Relaxed structures from a DFT study of these cases:
- bis(ethylcyclopentadienyl)ruthenium adsorbed on a full inhibitor layer of (dimethylamino)trimethylsilane (bound by SiMe3(NMe2) + H* → SiC3H9* + C2H7N; 3.1 per nm²) on hydroxylated monoclinic HfO2(-111), with 2.3 terminal OH and 2.3 bridging OH per nm²
- the reaction O-[C3H9Si]* + Ru(EtCp)2 → O-Ru(EtCp)* + [C3H9Si]EtCp (Ru(EtCp)2 = bis(ethylcyclopentadienyl)ruthenium) at a full inhibitor layer of (dimethylamino)trimethylsilane (bound by SiMe3(NMe2) + H* → SiC3H9* + C2H7N; 3.1 per nm²) on hydroxylated monoclinic HfO2(-111), with 2.3 terminal OH and 2.3 bridging OH per nm²
- the reaction O-H* + Ru(EtCp)2 → O-Ru(EtCp)* + EtCpH (Ru(EtCp)2 = bis(ethylcyclopentadienyl)ruthenium) at a full inhibitor layer of (dimethylamino)trimethylsilane (bound by SiMe3(NMe2) + H* → SiC3H9* + C2H7N; 3.1 per nm²) on hydroxylated monoclinic HfO2(-111), with 2.3 terminal OH and 2.3 bridging OH per nm²
- bis(ethylcyclopentadienyl)ruthenium adsorbed on a full inhibitor layer of (dimethylamino)trimethylsilane (bound by SiMe3(NMe2) + H* → SiC3H9* + C2H7N; 3.1 per nm²), less one molecule per cell, on hydroxylated monoclinic HfO2(-111), with 2.3 terminal OH and 2.3 bridging OH per nm²
- the reaction O-H* + Ru(EtCp)2 → O-Ru(EtCp)* + EtCpH (Ru(EtCp)2 = bis(ethylcyclopentadienyl)ruthenium) at a full inhibitor layer of (dimethylamino)trimethylsilane (bound by SiMe3(NMe2) + H* → SiC3H9* + C2H7N; 3.1 per nm²), less one molecule per cell, on hydroxylated monoclinic HfO2(-111), with 2.3 terminal OH and 2.3 bridging OH per nm²
- the reaction O-[C3H9Si]* + Ru(EtCp)2 → O-Ru(EtCp)* + [C3H9Si]EtCp (Ru(EtCp)2 = bis(ethylcyclopentadienyl)ruthenium) at a full inhibitor layer of (dimethylamino)trimethylsilane (bound by SiMe3(NMe2) + H* → SiC3H9* + C2H7N; 3.1 per nm²), less one molecule per cell, on hydroxylated monoclinic HfO2(-111), with 2.3 terminal OH and 2.3 bridging OH per nm²

They can include metastable forms and reference structures, such as a clean host or a free molecule. Learned potentials proposed many of the starting structures, and made any amorphous part.

A slab (C26H62Hf36O78RuSi4), relaxed in r2SCAN+rVV10 with the first 45 atoms held:
207
Lattice="11.8704 0 0 -4.9449 11.0328 0 0 0 32.5" pbc="T T F"
H 5.751 0.775 6.004
H 0.148 4.439 6
H 6.411 8.122 6.001
O 6.536 0.742 6.556
O 0.933 4.409 6.553
O 7.196 8.091 6.554
H 7.313 2.317 6.789
H 1.708 5.995 6.787
H -3.897 9.674 6.787
O 7.827 3.063 7.194
O 2.221 6.74 7.193
O -3.384 10.418 7.194
O 10.59 0.437 7.717
O 4.985 4.115 7.717
O -0.62 7.793 7.717
O 4.18 0.523 7.891
O -1.425 4.201 7.891
O 4.84 7.878 7.891
O 1.743 1.992 8.309
Hf 9.5 2.307 8.263
O 8.008 5.67 8.308
Hf 3.895 5.984 8.263
O 2.403 9.348 8.307
Hf -1.71 9.662 8.263
Hf 6.26 0.164 8.485
O 8.253 0.694 8.528
Hf 3.756 2.563 8.468
Hf 0.655 3.841 8.484
O 2.648 4.372 8.528
Hf -1.849 6.241 8.467
Hf 6.92 7.519 8.484
O -2.957 8.05 8.527
Hf 4.416 9.918 8.467
Hf 0.508 0.409 8.787
Hf 6.774 4.087 8.787
Hf 1.168 7.764 8.787
O 5.817 2.115 9.188
O 0.213 5.793 9.187
O 6.478 9.47 9.187
O -0.555 2.245 9.378
O 5.71 5.923 9.378
O 0.105 9.6 9.378
O 8.502 3.201 9.729
O 2.897 6.879 9.728
O -2.708 10.556 9.728
O 3.705 2.781 10.432
O -1.905 6.466 10.44
O 4.367 10.136 10.432
O 6.617 0.15 10.786
O 1.011 3.832 10.787
O 7.285 7.504 10.788
O 0.204 0.297 10.944
O 6.474 3.981 10.942
O 0.863 7.657 10.94
Hf 5.491 1.974 11.292
Hf -0.122 5.663 11.298
Hf 6.162 9.328 11.292
Hf -0.265 2.282 11.543
Hf 6.004 5.964 11.539
O 4.22 0.411 11.597
O -1.386 4.091 11.589
O 4.881 7.767 11.577
Hf 0.39 9.638 11.553
O 9.635 1.675 11.7
Hf 8.513 3.493 11.75
O 4.032 5.361 11.699
Hf 2.906 7.174 11.744
O -1.58 9.032 11.696
Hf -2.7 10.835 11.755
Hf 8.361 0.116 11.985
Hf 2.755 3.806 11.984
Hf -2.854 7.48 12.023
O 1.784 1.79 12.337
O 2.432 9.152 12.339
O 8.044 5.473 12.357
O 7.237 1.951 12.502
O 1.63 5.637 12.505
O -3.976 9.302 12.516
O 4.539 2.98 12.843
O -1.072 6.658 12.869
O 5.192 10.297 12.855
O -0.248 2.602 13.56
O 6.048 6.331 13.56
O 0.4 9.94 13.582
O 8.823 3.527 13.916
O 3.223 7.215 13.903
O -2.376 10.877 13.937
O 2.42 3.672 14.084
O -3.182 7.355 14.149
O 3.082 11.022 14.087
Hf 1.5 1.691 14.46
Hf 7.753 5.361 14.495
Hf 2.147 9.042 14.476
O 5.616 1.383 14.797
Hf 7.609 1.932 14.804
Hf 4.505 3.214 14.796
O 0.009 5.07 14.812
Hf 2.013 5.626 14.81
Hf -1.103 6.888 14.837
Hf 5.172 10.569 14.804
O 0.235 0.138 14.868
O 6.517 3.764 14.92
O 0.921 7.461 14.945
O 6.318 8.756 14.933
Hf -3.579 9.331 14.906
Hf -1.251 3.471 15.042
Hf 5.013 7.164 15.021
Hf -0.587 10.825 15.077
O 9.707 1.544 15.332
O 4.097 5.245 15.287
O -1.478 8.894 15.359
O 3.921 9.017 15.535
O 3.266 1.684 15.552
O -2.357 5.315 15.57
O 0.479 2.704 16.079
O 6.629 6.216 16.11
O 1.139 10.037 16.111
H 1.008 3.399 16.508
H 1.634 10.766 16.529
O 7.414 1.596 16.788
O 1.868 5.32 16.79
O -3.627 9.513 16.887
H 9.478 3.676 17.426
H -1.112 5.997 17.442
H -0.228 7.567 17.369
H 3.732 0.524 17.511
H 4.591 7.869 17.646
H 10.64 2.329 17.657
H 5.641 3.664 17.686
H 4.216 4.74 17.664
Si 6.339 6.039 17.74
H 4.922 10.688 17.728
H 0.732 1.305 17.816
H -0.672 9.863 17.821
C -0.388 6.646 17.945
H 6.233 8.469 17.886
Si 8.327 1.582 18.144
C 9.746 2.812 18.051
C 5.21 4.589 18.089
Si 1.252 5.783 18.231
C 5.539 7.671 18.162
H 3.336 10.119 18.237
C -1.316 10.677 18.164
H 8.687 6.504 18.275
Si -3.121 10.172 18.293
C 4.085 10.898 18.404
H 8.299 4.816 18.614
H 2.52 7.898 18.568
C 0.834 0.664 18.692
C 7.925 5.835 18.672
H 0.43 3.506 18.866
H -0.85 6.945 18.889
H -0.167 0.41 19.047
H 10 3.228 19.03
C 2.366 6.972 19.128
H -0.935 10.998 19.14
H 5.102 4.445 19.169
H 5.306 7.76 19.226
C 1.046 4.283 19.32
H 3.34 6.524 19.33
H 4.474 10.77 19.419
H 1.323 1.251 19.474
H 2.024 3.842 19.537
C 7.283 2.032 19.623
H 6.921 3.059 19.561
H 6.415 1.378 19.735
H 7.776 6.074 19.728
H -2.754 8.097 19.679
C -3.325 9.022 19.754
H 7.497 8.755 19.901
H 1.544 10.124 19.915
H 1.917 7.242 20.087
H 0.589 4.555 20.277
H -0.778 8.817 20.261
H 7.872 1.948 20.541
H 4.386 2.082 20.565
H -2.986 9.548 20.652
C 1.181 9.716 20.847
H 4.192 8.859 20.989
C -0.048 9.013 21.026
H 2.245 0.723 21.464
C 4.243 1.719 21.572
H 8.364 0.12 21.695
C 4.304 9.21 22.017
C 3.107 0.999 22.051
H 5.317 9.599 22.139
C 1.87 9.76 22.1
C 3.251 10.279 22.329
Ru -0.053 10.791 22.281
C -0.13 8.613 22.395
H 6.104 2.388 22.622
C 5.149 1.886 22.663
H 4.188 8.345 22.675
H -0.935 8.055 22.848
H -4.221 10.69 22.952
C 1.05 9.076 23.055
H -3.071 9.367 23.138
C 3.297 0.715 23.442
H 3.352 10.615 23.365
C -3.604 10.154 23.675
C 4.566 1.268 23.811
H 1.292 8.936 24.099
C 2.321 0.06 24.368
H -4.275 9.686 24.398
H 5.003 1.222 24.798
H 1.757 0.845 24.889
H -2.07 10.554 25.141

A slab (C26H62Hf36O78RuSi4), relaxed in r2SCAN+rVV10 with the first 45 atoms held:
207
Lattice="11.8704 0 0 -4.9449 11.0328 0 0 0 32.5" pbc="T T F"
H 5.751 0.775 6.004
H 0.148 4.439 6
H 6.411 8.122 6.001
O 6.536 0.742 6.556
O 0.933 4.409 6.553
O 7.196 8.091 6.554
H 7.313 2.317 6.789
H 1.708 5.995 6.787
H -3.897 9.674 6.787
O 7.827 3.063 7.194
O 2.221 6.74 7.193
O -3.384 10.418 7.194
O 10.59 0.437 7.717
O 4.985 4.115 7.717
O -0.62 7.793 7.717
O 4.18 0.523 7.891
O -1.425 4.201 7.891
O 4.84 7.878 7.891
O 1.743 1.992 8.309
Hf 9.5 2.307 8.263
O 8.008 5.67 8.308
Hf 3.895 5.984 8.263
O 2.403 9.348 8.307
Hf -1.71 9.662 8.263
Hf 6.26 0.164 8.485
O 8.253 0.694 8.528
Hf 3.756 2.563 8.468
Hf 0.655 3.841 8.484
O 2.648 4.372 8.528
Hf -1.849 6.241 8.467
Hf 6.92 7.519 8.484
O -2.957 8.05 8.527
Hf 4.416 9.918 8.467
Hf 0.508 0.409 8.787
Hf 6.774 4.087 8.787
Hf 1.168 7.764 8.787
O 5.817 2.115 9.188
O 0.213 5.793 9.187
O 6.478 9.47 9.187
O -0.555 2.245 9.378
O 5.71 5.923 9.378
O 0.105 9.6 9.378
O 8.502 3.201 9.729
O 2.897 6.879 9.728
O -2.708 10.556 9.728
O 3.705 2.782 10.432
O -1.905 6.466 10.439
O 4.368 10.138 10.432
O 6.616 0.15 10.786
O 1.01 3.832 10.787
O 7.284 7.503 10.789
O 0.203 0.297 10.944
O 6.474 3.982 10.941
O 0.862 7.657 10.939
Hf 5.491 1.974 11.292
Hf -0.122 5.662 11.298
Hf 6.162 9.328 11.292
Hf -0.265 2.282 11.543
Hf 6.004 5.963 11.541
O 4.221 0.411 11.602
O -1.386 4.09 11.593
O 4.883 7.766 11.58
Hf 0.39 9.637 11.553
O 9.635 1.675 11.699
O 4.032 5.361 11.696
Hf 2.907 7.174 11.743
O -1.58 9.031 11.697
Hf 8.513 3.493 11.75
Hf -2.7 10.835 11.755
Hf 8.362 0.117 11.983
Hf 2.755 3.808 11.984
Hf -2.854 7.48 12.023
O 1.783 1.79 12.338
O 2.432 9.151 12.338
O 8.043 5.471 12.361
O 7.236 1.952 12.501
O 1.63 5.639 12.504
O -3.975 9.302 12.516
O 4.541 2.984 12.841
O -1.071 6.662 12.867
O 5.195 10.301 12.854
O -0.252 2.598 13.561
O 6.045 6.323 13.565
O 0.399 9.934 13.582
O 8.82 3.524 13.919
O 3.223 7.213 13.904
O -2.376 10.878 13.939
O 2.419 3.675 14.081
O -3.183 7.351 14.149
O 3.084 11.023 14.086
Hf 1.497 1.693 14.462
Hf 7.753 5.359 14.502
Hf 2.149 9.04 14.474
O 5.613 1.383 14.788
Hf 7.607 1.929 14.808
Hf 4.505 3.216 14.794
O 0.007 5.068 14.805
Hf 2.011 5.625 14.813
Hf -1.103 6.885 14.834
Hf 5.174 10.569 14.803
O 0.236 0.137 14.87
O 6.517 3.763 14.932
O 0.921 7.458 14.949
O 6.319 8.756 14.93
Hf -3.577 9.329 14.904
Hf -1.252 3.469 15.042
Hf 5.013 7.164 15.023
Hf -0.587 10.825 15.076
O 9.706 1.544 15.338
O 4.094 5.247 15.295
O -1.477 8.89 15.354
O 3.264 1.691 15.546
O 3.923 9.017 15.535
O -2.356 5.312 15.576
O 0.473 2.703 16.086
O 6.628 6.22 16.12
O 1.147 10.034 16.102
H 1.001 3.404 16.509
H 1.64 10.761 16.528
O 7.405 1.57 16.788
O 1.854 5.311 16.793
O -3.62 9.506 16.885
H 3.716 0.568 17.421
H -0.229 7.572 17.377
H 9.464 3.631 17.464
H -1.133 6.016 17.474
H 10.61 2.279 17.711
H 5.64 3.682 17.713
H 4.218 4.76 17.674
H 4.62 7.91 17.656
H -0.656 9.903 17.685
Si 6.344 6.054 17.753
H 4.837 10.611 17.763
H 0.751 1.296 17.864
H 6.266 8.484 17.919
C -0.39 6.657 17.963
C 9.715 2.767 18.097
C 5.208 4.61 18.109
C -1.286 10.711 18.065
Si 8.285 1.547 18.164
Si 1.246 5.784 18.233
C 5.558 7.693 18.184
H 8.683 6.541 18.304
H 3.253 10.094 18.328
Si -3.072 10.166 18.274
H 2.514 7.9 18.526
C 4.022 10.86 18.451
H 8.322 4.837 18.597
C 0.859 0.63 18.722
C 7.931 5.849 18.681
H 0.401 3.523 18.891
H -0.829 6.968 18.914
H -0.853 11.023 19.022
H -0.141 0.349 19.06
H 9.96 3.181 19.079
C 2.355 6.992 19.114
H 5.091 4.472 19.189
H 5.313 7.78 19.245
C 1.041 4.289 19.33
H 3.328 6.553 19.341
H 1.335 1.198 19.527
H 2.015 3.83 19.525
H 4.432 10.76 19.461
C 7.21 1.983 19.628
H 6.907 3.031 19.614
H -2.494 8.136 19.638
H 6.304 1.372 19.675
H 7.779 6.059 19.743
C -3.145 9.004 19.735
H 7.711 8.645 19.919
H -0.212 9.138 20.044
H 1.895 7.293 20.06
H 3.812 1.835 20.317
H 0.611 4.569 20.296
H 7.765 1.813 20.555
H -2.816 9.563 20.616
H 2.098 10.281 20.8
C 0.142 9.232 21.058
C 3.817 1.665 21.384
C 1.37 9.837 21.462
H 1.87 0.619 21.752
H 5.758 2.575 22.028
C 2.791 1.024 22.143
H 8.855 0.002 22.2
C -0.523 8.759 22.229
C 4.843 2.067 22.294
H -1.477 8.255 22.259
Ru -0.294 10.927 22.369
H 7.743 1.149 22.944
C 1.477 9.744 22.887
C 8.387 0.29 23.144
C 0.299 9.077 23.353
C 3.186 1.033 23.514
C 4.46 1.681 23.618
C 2.634 10.174 23.734
H 9.18 0.601 23.825
H 3.295 9.311 23.889
H 2.618 0.62 24.334
H 0.075 8.851 24.385
H 6.289 1.982 24.645
H 2.262 10.45 24.725
C 5.219 1.983 24.873
H 4.979 3.005 25.191
H 0.165 11.023 25.712
C 4.93 1.022 26.02
H 3.891 1.093 26.346
H 5.563 1.242 26.881

A slab (C26H62Hf36O78RuSi4), relaxed in r2SCAN+rVV10 with the first 45 atoms held:
207
Lattice="11.8704 0 0 -4.9449 11.0328 0 0 0 32.5" pbc="T T F"
H 5.751 0.775 6.004
H 0.148 4.439 6
H 6.411 8.122 6.001
O 6.536 0.742 6.556
O 0.933 4.409 6.553
O 7.196 8.091 6.554
H 7.313 2.317 6.789
H 1.708 5.995 6.787
H -3.897 9.674 6.787
O 7.827 3.063 7.194
O 2.221 6.74 7.193
O -3.384 10.418 7.194
O 10.59 0.437 7.717
O 4.985 4.115 7.717
O -0.62 7.793 7.717
O 4.18 0.523 7.891
O -1.425 4.201 7.891
O 4.84 7.878 7.891
O 1.743 1.992 8.309
Hf 9.5 2.307 8.263
O 8.008 5.67 8.308
Hf 3.895 5.984 8.263
O 2.403 9.348 8.307
Hf -1.71 9.662 8.263
Hf 6.26 0.164 8.485
O 8.253 0.694 8.528
Hf 3.756 2.563 8.468
Hf 0.655 3.841 8.484
O 2.648 4.372 8.528
Hf -1.849 6.241 8.467
Hf 6.92 7.519 8.484
O -2.957 8.05 8.527
Hf 4.416 9.918 8.467
Hf 0.508 0.409 8.787
Hf 6.774 4.087 8.787
Hf 1.168 7.764 8.787
O 5.817 2.115 9.188
O 0.213 5.793 9.187
O 6.478 9.47 9.187
O -0.555 2.245 9.378
O 5.71 5.923 9.378
O 0.105 9.6 9.378
O 8.502 3.201 9.729
O 2.897 6.879 9.728
O -2.708 10.556 9.728
O 3.705 2.781 10.432
O -1.905 6.466 10.44
O 4.367 10.137 10.432
O 6.617 0.15 10.786
O 1.011 3.832 10.787
O 7.285 7.504 10.788
O 0.204 0.297 10.944
O 6.474 3.981 10.942
O 0.863 7.657 10.94
Hf 5.491 1.974 11.292
Hf -0.122 5.663 11.298
Hf 6.162 9.328 11.292
Hf -0.265 2.282 11.543
Hf 6.004 5.964 11.539
O 4.22 0.411 11.596
O -1.386 4.091 11.588
O 4.881 7.767 11.576
Hf 0.39 9.638 11.553
O 9.635 1.675 11.7
Hf 8.514 3.493 11.75
O 4.032 5.361 11.699
Hf 2.907 7.174 11.744
O -1.58 9.032 11.696
Hf -2.7 10.835 11.755
Hf 8.361 0.116 11.985
Hf 2.755 3.806 11.984
Hf -2.854 7.48 12.023
O 1.785 1.791 12.336
O 2.432 9.153 12.339
O 8.044 5.473 12.357
O 7.237 1.951 12.502
O 1.63 5.637 12.505
O -3.976 9.302 12.516
O 4.539 2.979 12.843
O -1.072 6.658 12.869
O 5.191 10.296 12.855
O -0.248 2.603 13.56
O 6.048 6.33 13.56
O 0.401 9.941 13.582
O 8.823 3.527 13.917
O 3.223 7.216 13.903
O -2.375 10.877 13.936
O 2.42 3.672 14.083
O -3.182 7.355 14.148
O 3.082 11.023 14.088
Hf 1.5 1.691 14.459
Hf 7.753 5.361 14.495
Hf 2.148 9.042 14.476
O 5.617 1.384 14.8
Hf 7.61 1.933 14.805
Hf 4.505 3.214 14.796
O 0.009 5.07 14.814
Hf 2.014 5.626 14.81
Hf -1.103 6.888 14.838
Hf 5.173 10.569 14.804
O 0.235 0.138 14.867
O 6.517 3.765 14.918
O 0.921 7.461 14.945
O 6.318 8.756 14.933
Hf -3.579 9.331 14.906
Hf -1.25 3.471 15.043
Hf 5.014 7.165 15.021
Hf -0.587 10.825 15.077
O 9.707 1.544 15.33
O 4.097 5.245 15.287
O -1.479 8.894 15.36
O 3.922 9.017 15.535
O 3.266 1.683 15.552
O -2.357 5.316 15.568
O 0.483 2.704 16.076
O 6.628 6.217 16.11
O 1.14 10.037 16.111
H 1.011 3.4 16.507
H 1.634 10.764 16.532
O 7.418 1.603 16.792
O 1.868 5.321 16.79
O -3.629 9.512 16.887
H 9.487 3.683 17.401
H -1.115 5.992 17.443
H -0.234 7.563 17.362
H 3.733 0.516 17.506
H 10.656 2.342 17.645
H 5.642 3.665 17.686
H 4.217 4.741 17.666
Si 6.34 6.04 17.74
H 4.589 7.866 17.651
H 4.95 10.706 17.723
H 0.707 1.287 17.797
H -0.672 9.856 17.821
C -0.392 6.645 17.943
H 6.231 8.47 17.884
C 9.76 2.825 18.033
Si 8.344 1.591 18.139
C 5.211 4.59 18.09
Si 1.252 5.789 18.23
C 5.539 7.671 18.164
H 3.361 10.127 18.216
C -1.314 10.671 18.162
H 8.682 6.521 18.283
Si -3.121 10.171 18.291
C 4.107 10.908 18.393
H 2.509 7.912 18.548
H 8.312 4.821 18.583
C 0.84 0.67 18.686
C 7.927 5.835 18.667
H 0.456 3.505 18.875
H -0.853 6.95 18.886
H 10.012 3.253 19.007
H -0.148 0.423 19.081
C 2.359 6.991 19.117
H -0.932 10.997 19.136
H 5.104 4.446 19.171
H 5.311 7.762 19.229
C 1.058 4.293 19.327
H 3.335 6.55 19.326
H 1.353 1.28 19.434
H 4.487 10.775 19.41
C 7.326 2.049 19.634
H 6.938 3.066 19.558
H 2.041 3.867 19.551
H 7.778 6.046 19.729
H -2.76 8.101 19.688
H 6.48 1.377 19.797
C -3.331 9.026 19.755
H 7.489 8.759 19.897
H 1.531 10.107 19.901
H 1.907 7.268 20.073
H 0.593 4.564 20.28
H -0.795 8.822 20.295
H 7.95 2.008 20.532
H 4.385 2.119 20.463
H -2.999 9.557 20.652
C 1.165 9.737 20.848
H 4.183 8.881 21.003
C -0.065 9.047 21.053
H 2.24 0.795 21.399
C 4.244 1.78 21.478
H 8.359 0.157 21.651
C 3.105 1.081 21.977
C 4.287 9.251 22.026
C 1.856 9.82 22.098
H 5.302 9.636 22.15
Ru -0.061 10.87 22.248
C 3.242 10.334 22.309
C -0.149 8.696 22.435
H 6.1 2.483 22.514
C 5.148 1.977 22.566
H 4.159 8.401 22.699
H -0.954 8.153 22.907
H -4.235 10.825 22.912
C 1.034 9.174 23.076
H -3.095 9.497 23.121
H 3.346 10.698 23.335
C 3.292 0.837 23.375
C -3.62 10.298 23.644
C 4.561 1.397 23.731
H 1.281 9.061 24.121
C 2.313 0.209 24.316
H -4.293 9.849 24.377
H 4.99 1.389 24.722
H 1.758 1.008 24.825
H -2.079 10.712 25.097

A slab (C12H44Hf36O78Si4), relaxed in r2SCAN+rVV10 with the first 45 atoms held:
174
Lattice="11.8704 0 0 -4.9449 11.0328 0 0 0 27.5" pbc="T T F"
H 5.751 0.775 6.004
H 0.148 4.439 6
H 6.411 8.122 6.001
O 6.536 0.742 6.556
O 0.933 4.409 6.553
O 7.196 8.091 6.554
H 7.313 2.317 6.789
H 1.708 5.995 6.787
H -3.897 9.674 6.787
O 7.827 3.063 7.194
O 2.221 6.74 7.193
O -3.384 10.418 7.194
O 10.59 0.437 7.717
O 4.985 4.115 7.717
O -0.62 7.793 7.717
O 4.18 0.523 7.891
O -1.425 4.201 7.891
O 4.84 7.878 7.891
O 1.743 1.992 8.309
Hf 9.5 2.307 8.263
O 8.008 5.67 8.308
Hf 3.895 5.984 8.263
O 2.403 9.348 8.307
Hf -1.71 9.662 8.263
Hf 6.26 0.164 8.485
O 8.253 0.694 8.528
Hf 3.756 2.563 8.468
Hf 0.655 3.841 8.484
O 2.648 4.372 8.528
Hf -1.849 6.241 8.467
Hf 6.92 7.519 8.484
O -2.957 8.05 8.527
Hf 4.416 9.918 8.467
Hf 0.508 0.409 8.787
Hf 6.774 4.087 8.787
Hf 1.168 7.764 8.787
O 5.817 2.115 9.188
O 0.213 5.793 9.187
O 6.478 9.47 9.187
O -0.555 2.245 9.378
O 5.71 5.923 9.378
O 0.105 9.6 9.378
O 8.502 3.201 9.728
O 2.897 6.879 9.728
O -2.708 10.556 9.728
O 3.704 2.782 10.432
O -1.906 6.466 10.44
O 4.368 10.138 10.432
O 6.617 0.15 10.785
O 1.011 3.832 10.787
O 7.286 7.504 10.789
O 0.204 0.297 10.944
O 6.474 3.982 10.941
O 0.863 7.657 10.94
Hf 5.491 1.974 11.292
Hf -0.123 5.663 11.298
Hf 6.163 9.329 11.292
Hf -0.264 2.282 11.542
Hf 6.004 5.964 11.539
O 4.219 0.411 11.595
O -1.386 4.09 11.589
O 4.882 7.767 11.575
Hf 0.39 9.638 11.551
O 9.636 1.675 11.702
O 4.032 5.362 11.701
Hf 2.907 7.175 11.742
O -1.58 9.032 11.698
Hf 8.513 3.493 11.75
Hf -2.7 10.835 11.755
Hf 8.362 0.117 11.984
Hf 2.755 3.806 11.983
Hf -2.854 7.48 12.025
O 1.784 1.791 12.339
O 2.433 9.153 12.337
O 8.043 5.472 12.36
O 7.236 1.951 12.5
O 1.63 5.638 12.503
O -3.976 9.302 12.519
O 4.539 2.981 12.841
O -1.073 6.656 12.869
O 5.193 10.295 12.856
O -0.248 2.603 13.56
O 6.049 6.334 13.562
O 0.403 9.944 13.578
O 8.82 3.523 13.915
O 3.226 7.216 13.9
O -2.375 10.88 13.937
O 2.419 3.674 14.082
O 3.086 11.025 14.087
O -3.181 7.354 14.152
Hf 1.499 1.694 14.462
Hf 7.753 5.36 14.498
Hf 2.15 9.042 14.47
O 5.616 1.385 14.794
Hf 7.61 1.931 14.809
Hf 4.505 3.217 14.794
O 0.01 5.069 14.815
Hf 2.015 5.629 14.803
Hf -1.103 6.885 14.837
Hf 5.175 10.571 14.805
O 0.237 0.139 14.866
O 6.517 3.765 14.926
O 0.922 7.462 14.935
O 6.322 8.76 14.946
Hf -3.575 9.333 14.908
Hf -1.252 3.469 15.04
Hf 5.015 7.166 15.023
Hf -0.585 10.827 15.072
O 9.708 1.546 15.339
O 4.095 5.247 15.29
O -1.474 8.894 15.351
O 3.266 1.689 15.549
O 3.923 9.016 15.533
O -2.358 5.308 15.568
O 0.473 2.703 16.086
O 6.63 6.223 16.115
O 1.142 10.035 16.102
H 0.999 3.404 16.508
H 1.638 10.758 16.529
O 7.411 1.586 16.789
O 1.864 5.342 16.787
O -3.599 9.527 16.891
H -0.311 7.568 17.286
H -1.163 5.98 17.417
H 3.763 0.568 17.486
H 9.472 3.629 17.479
H 10.616 2.278 17.729
H 5.639 3.695 17.707
H 4.222 4.779 17.685
Si 6.352 6.063 17.749
H 4.63 7.925 17.66
H 4.817 10.598 17.73
H -0.635 9.905 17.786
H 0.817 1.358 17.901
C -0.444 6.657 17.887
H 6.28 8.491 17.911
C 9.72 2.765 18.112
C 5.215 4.623 18.11
C -1.278 10.717 18.133
Si 8.288 1.545 18.168
Si 1.223 5.859 18.195
C 5.57 7.703 18.18
H 8.68 6.579 18.308
H 2.439 8.003 18.297
H 3.243 10.098 18.337
Si -3.074 10.185 18.289
C 4.023 10.857 18.436
H 8.351 4.863 18.565
C 0.851 0.647 18.727
C 7.942 5.865 18.672
H -0.898 6.983 18.825
H 0.439 3.612 18.946
H 11.694 0.364 18.969
C 2.269 7.177 18.993
H 4.06 0.004 19.103
H 9.959 3.177 19.097
H 5.11 4.48 19.19
H 5.337 7.791 19.244
H 3.238 6.799 19.32
C 1.068 4.405 19.354
H 4.453 10.755 19.437
H 2.054 3.974 19.545
H 1.267 1.158 19.6
H 6.268 1.376 19.599
C 7.195 1.955 19.629
H 6.926 3.011 19.659
H 7.79 6.05 19.739
H -2.48 8.183 19.69
C -3.168 9.026 19.754
H 1.757 7.588 19.868
H 7.697 8.629 19.905
H 0.643 4.705 20.316
H 7.708 1.718 20.565
H -2.904 9.598 20.649
